Computed values

Within LAK on r²SCAN geometries, an O atom (bonded to 1 In, 1 Ga and 2 Zn; 2.70 Å from the defect) at an O vacancy (charge +2; the missing O was bonded to 2 In, 1 Ga and 1 Zn; nearest metals Ga at 2.2 Å, Zn at 2.4 Å, In at 2.4 Å, In at 3.0 Å and Zn at 3.4 Å) in amorphous InGaZnO4 (a-InGaZnO4) (remark: such values missed their lab check; a learned potential made the glass; the sign means little, as η is near 1) is found to have an oxygen-17 quadrupolar coupling C_Q of -3.01 MHz.